Task: estimate the r²SCAN result for LaNi2P2 [I4/mmm].
Answer: ρ 6.84 g/cm3, energy relative to the most stable decomposition products 21 meV atom⁻¹, cohesive energy per atom 5.05 eV/atom and DOS(EF) 0.39 per eV per atom

Task: estimate the r2SCAN+U result for Li5Mn2NiO8 [C2/m] (remark: the magnetic order is undecided).
Answer: maximum local magnetic moment 2.61 μ_B, net magnetization 0.62 T and energy of the lowest non-ferromagnetic order relative to the ferromagnetic state 0.0 meV per magnetic atom

Q: What does Boltzmann equation in the hybrid HSE06, with S's mass set to 128 give for S4SiZn2 [I-42m] (temperature: 300, mass of: S, mass: 128.0)?
A: The average κL at room temperature (HSE06 BTE, one element's mass modified) is 7.74 W m-1 K-1, the largest principal value of the HSE06 BTE lattice thermal conductivity tensor at room temperature after mass substitution on one element is 10.19 W m-1 K-1, the phonon thermal conductivity κph in the lowest-κ direction at room temperature, from the Boltzmann equation with the HSE06 hybrid functional and a modified mass for one element is 6.51 W m-1 K-1, the HSE06 BTE anisotropy factor of κ_lat (max/min over directions) at room temperature with the mass of one atomic species changed is 1.56, the mean lattice thermal conductivity κl at room temperature from HSE06 Boltzmann transport, with all elements monoisotopic and one assigned a different mass is 7.87 W m-1 K-1 and the phonon ⟨Γ/ω⟩ at room temperature (HSE06, BTE, modified mass for one element) is 0.94 %.

Q: What does perturbation theory (r2SCAN) give for SbPO4 [P21/m]?
A: The ε_inf specified in the AMSET settings is 3.5.